wurtzite ZnO with Y on 4.17% of the cation sites and compensating vacancies on 2.08% of the cation sites, stress-free, one quasi-random Zn45Y2O48 cell
functional: DFT-r2SCAN
remark: not checked against measurements
thickness-extensional coupling factor squared, k_t²: 8.9 %

Mn-doped wurtzite ZnO with Mn on 4.17% of cation sites, relaxed lattice parameters and positions (zero stress), one Zn46Mn2O48 SQS, no configurational averaging
functional: DFT-r2SCAN
remark: not checked against measurements; the gap is narrow, which makes responses unsure
thickness-extensional coupling factor squared, k_t²: 7.7 %

wurtzite ZnS with Ca on 4.17% of the cation sites, stress-free, one quasi-random Zn46Ca2S48 cell
functional: r2SCAN+rVV10
remark: not checked against measurements
thickness-extensional coupling factor squared, k_t²: 1.1 %

wurtzite GaN with Be on 16.7% of the cation sites and Ge on 16.7% of the cation sites, stress-free, one quasi-random Ga32Be8Ge8N48 cell
functional: DFT-HSE06
remark: not checked against measurements
thickness-extensional coupling factor squared, k_t²: 0.9 %

wurtzite Zn0.67Mg0.33O:Sc with 8.33% cation-site substitution and 4.17% of cation sites vacant for charge compensation, relaxed lattice parameters and positions (zero stress), one Zn26Mg16Sc4O48 SQS, no configurational averaging
functional: r2SCAN+rVV10
remark: not checked against measurements; functionals disagree widely
thickness-extensional coupling factor squared, k_t²: 36.7 %

Be-Hf co-doped wurtzite GaN with 4.17% Be and 4.17% Hf on the cation sites, relaxed lattice parameters and positions (zero stress), one Ga44Be2Hf2N48 SQS, no configurational averaging
functional: DFT-r2SCAN
remark: not checked against measurements
thickness-extensional coupling factor squared, k_t²: 1.6 %

Mg-W co-doped wurtzite GaN with 12.5% Mg and 4.17% W on the cation sites, relaxed lattice parameters and positions (zero stress), one Ga40Mg6W2N48 SQS, no configurational averaging
functional: DFT-r2SCAN
remark: not checked against measurements
thickness-extensional coupling factor squared, k_t²: 2.2 %

Li-Ta co-doped wurtzite GaN with 16.7% Li and 16.7% Ta on the cation sites, relaxed lattice parameters and positions (zero stress), one Ga32Li8Ta8N48 SQS, no configurational averaging
functional: DFT (LDA)
remark: not checked against measurements; the gap is narrow, which makes responses unsure; functionals disagree widely
thickness-extensional coupling factor squared, k_t²: 7.2 %

Fe-doped wurtzite GaN with Fe on 16.7% of cation sites, relaxed lattice parameters and positions (zero stress), one Ga40Fe8N48 SQS, no configurational averaging
functional: DFT-r2SCAN
remark: not checked against measurements; an electronic state is unsure
thickness-extensional coupling factor squared, k_t²: 1.3 %